Computed values

Sc4WRu5 [P4/m], (501) surface / DFT-r2SCAN / surface energy γ: 2.47 J m⁻²
trigonal YBiAsCl$_3$ [P-3] / DFT-HSE06 / computed band gap: 1.48 eV
Pt2AuSn2Te2 [P-3m1] / DFT-r2SCAN / atomic volume: 23.6 Å3/atom
(0001)-oriented trigonal MnAu$_3$Sn$_4$ surface [P3m1] / RPBE / RPBE-calculated hydrogen adsorption energy ΔE_H*: 0.18 eV / DFT-RPBE CO adsorption energy: -0.03 eV / difference in adsorption energy (H minus CO) calculated with the RPBE functional: 0.20 eV